Computed values

With r2SCAN meta-GGA, we obtain for Sc₅GaN₆ (space group P4/mmm, No. 123) a D_calc of 4.682 g/cm³, a mean nearest-neighbor separation of 2.192 Å, a length of lattice vector a of 3.170 Å, a lattice parameter c of 13.36 Å and a mean distance between the gallium site and the 6 closest atoms of 2.210 Å. With rev-vdW-DF2, we obtain for NbReSe2Te2 (space group P-6m2) a D_calc of 8.149 g/cm³, a mean nearest-neighbor separation of 2.666 Å, a length of lattice vector a of 3.515 Å, a lattice parameter c of 13.18 Å and a mean distance between the niobium site and the 6 closest atoms of 2.784 Å. Calculations on SnGaCl5 (space group Immm) with r2SCAN meta-GGA yield a D_calc of 3.100 g/cm³, a mean nearest-neighbor separation of 2.409 Å, a length of lattice vector a of 4.856 Å, a b of 7.999 Å, a lattice parameter c of 10.09 Å and a d_avg (Cl site to first-shell neighbours) of 2.375 Å. With r2SCAN meta-GGA, we obtain for ScAg₄Sn (space group F-43m, No. 216) a D_calc of 8.403 g/cm³, a mean nearest-neighbor separation of 2.901 Å, a length of lattice vector a of 7.777 Å and a mean distance between the silver site and the 6 closest atoms of 2.750 Å. With r2SCAN meta-GGA, we obtain for K₂MnF₄ (space group I4/mmm, No. 139) a D_calc of 3.035 g/cm³, a mean nearest-neighbor separation of 2.229 Å, a length of lattice vector a of 4.164 Å, a lattice parameter c of 13.20 Å and a mean distance between the potassium site and the 9 closest atoms of 2.856 Å. As measured, K2MnF4 (I4/mmm) has a density of 3 g/cm³ (K2NiF4 type, pycnometry) and a = 4.171, c = 13.259 Å (K2NiF4 type, tetragonal, single crystal, 300 K, neutron diffraction). With r2SCAN meta-GGA, we obtain for Fe₂Co₅ (space group R-3m, No. 166) a D_calc of 8.642 g/cm³, a mean nearest-neighbor separation of 2.482 Å, a length of lattice vector a of 2.501 Å, a lattice parameter c of 43.23 Å and a mean distance between the iron site and the 12 closest atoms of 2.536 Å. With r2SCAN meta-GGA, we obtain for CrNb₉ (space group P4/mmm, No. 123) a D_calc of 8.527 g/cm³, a mean nearest-neighbor separation of 2.805 Å, a length of lattice vector a of 3.244 Å, a lattice parameter c of 16.44 Å and a mean distance between the chromium site and the 8 closest atoms of 2.732 Å. Calculations on Hf₂PtTe₆ (space group R-3, No. 148) with r2SCAN+D3(BJ) yield a D_calc of 8.101 g/cm³, a mean nearest-neighbor separation of 2.769 Å, a length of lattice vector a of 6.785 Å, a lattice parameter c of 20.32 Å and a mean distance between the tellurium site and the 3 closest atoms of 2.826 Å. With DFT (PBEsol), we obtain for TaCo₄Cu (space group F-43m, No. 216) (+1.5% (001) biaxial strain) a D_calc of 11.38 g/cm³, a mean nearest-neighbor separation of 2.418 Å, a d_min(Ta–first shell) of 2.680 Å, a maximum first-shell bond length around tantalum of 2.834 Å and a strain component in the direction normal to (001) of -1.451 %. Calculations on CrFeH (space group Pmma, No. 51) with DFT (PBEsol) yield a D_calc of 7.916 g/cm³, a mean nearest-neighbor separation of 1.804 Å, a length of lattice vector a of 4.077 Å, a b of 2.568 Å, a lattice parameter c of 4.362 Å and a mean distance between the chromium site and the 4 closest atoms of 1.846 Å. With r2SCAN meta-GGA, we obtain for HfTa₆Nb₂ (space group P-3m1, No. 164) a D_calc of 14.49 g/cm³, a mean nearest-neighbor separation of 2.841 Å, a length of lattice vector a of 4.696 Å, a lattice parameter c of 8.702 Å and a mean distance between the hafnium site and the 8 closest atoms of 2.925 Å. With r2SCAN meta-GGA, we obtain for HgIn₄Sb₄Te (space group R3m, No. 160) a D_calc of 5.985 g/cm³, a mean nearest-neighbor separation of 2.817 Å, a length of lattice vector a of 4.642 Å, a lattice parameter c of 56.86 Å and a mean distance between the antimony site and the 4 closest atoms of 2.833 Å. Calculations on CoSn₄ (space group Ccce, No. 68) with DFT (PBEsol) yield a D_calc of 8.201 g/cm³, a mean nearest-neighbor separation of 2.654 Å, a length of lattice vector a of 6.182 Å, a b of 11.45 Å, a lattice parameter c of 6.110 Å and a mean distance between the cobalt site and the 8 closest atoms of 2.662 Å. With DFT (PBEsol), we obtain for ZnCrO₂ (space group Cmmm, No. 65) a D_calc of 5.947 g/cm³, a mean nearest-neighbor separation of 2.027 Å, a length of lattice vector a of 5.629 Å, a b of 10.16 Å, a lattice parameter c of 2.917 Å and a mean distance between the chromium site and the 6 closest atoms of 2.198 Å. With r2SCAN meta-GGA, we obtain for In₂Ga₂N₂AsSb (space group C2, No. 5) a D_calc of 6.257 g/cm³, a mean nearest-neighbor separation of 2.196 Å, a length of lattice vector a of 7.668 Å, a b of 10.66 Å, a lattice parameter c of 5.314 Å and an angle between the a and c axes of the conventional cell of 133.5 °. With HSE06+D3, we obtain for MgSnO2 (space group Imma) a D_calc of 4.428 g/cm³, a mean nearest-neighbor separation of 2.037 Å, a length of lattice vector a of 5.464 Å, a b of 5.521 Å, a lattice parameter c of 8.704 Å and a mean distance between the magnesium site and the 4 closest atoms of 1.985 Å. With r2SCAN meta-GGA, we obtain for InAuSb (space group F-43m, No. 216) a D_calc of 9.494 g/cm³, a mean nearest-neighbor separation of 2.909 Å, a length of lattice vector a of 6.719 Å and a mean distance between the gold site and the 8 closest atoms of 2.909 Å. Calculations on C3H9ClSn (space group P21/m) with HSE06+D3 yield a D_calc of 1.953 g/cm³, a mean nearest-neighbor separation of 1.257 Å, a length of lattice vector a of 6.243 Å, a b of 7.854 Å, a lattice parameter c of 6.912 Å and an angle between the a and c axes of the conventional cell of 90.56 °. With r2SCAN meta-GGA, we obtain for In₂Al₅Sb₆As (space group R3m, No. 160) a D_calc of 4.608 g/cm³, a mean nearest-neighbor separation of 2.670 Å, a length of lattice vector a of 4.397 Å, a lattice parameter c of 75.54 Å and a mean distance between the antimony site and the 4 closest atoms of 2.708 Å. With r2SCAN meta-GGA, we obtain for V₂WAl (space group P4₂/mmc, No. 131) a D_calc of 9.052 g/cm³, a mean nearest-neighbor separation of 2.441 Å, a length of lattice vector a of 4.765 Å, a lattice parameter c of 5.054 Å and a mean distance between the tungsten site and the 14 closest atoms of 2.804 Å. With r2SCAN meta-GGA, we obtain for CaPtGe₂ (space group R-3m, No. 166) a D_calc of 7.814 g/cm³, a mean nearest-neighbor separation of 2.674 Å, a length of lattice vector a of 4.180 Å, a lattice parameter c of 16.03 Å and a mean distance between the calcium site and the 6 closest atoms of 3.027 Å. Calculations on CoSi (space group C2/m, No. 12) with r2SCAN meta-GGA yield a D_calc of 6.265 g/cm³, a mean nearest-neighbor separation of 2.305 Å, a length of lattice vector a of 10.90 Å, a b of 3.628 Å, a lattice parameter c of 4.763 Å and an angle between the a and c axes of the conventional cell of 101.6 °. Measurements on CoSi (B20, P213) find a density of 6.5 g/cm³. With r2SCAN+D3(BJ), we obtain for Sn₂TeO₆ (space group P-31m, No. 162) a D_calc of 6.118 g/cm³, a mean nearest-neighbor separation of 2.112 Å, a length of lattice vector a of 5.681 Å, a lattice parameter c of 4.477 Å and a mean distance between the oxygen site and the 3 closest atoms of 2.132 Å. Calculations on NbRu₂Ni₃Al₄ (space group P4mm, No. 99) with r2SCAN meta-GGA yield a D_calc of 7.408 g/cm³, a mean nearest-neighbor separation of 2.532 Å, a length of lattice vector a of 2.976 Å, a lattice parameter c of 14.65 Å and a mean distance between the niobium site and the 14 closest atoms of 2.833 Å.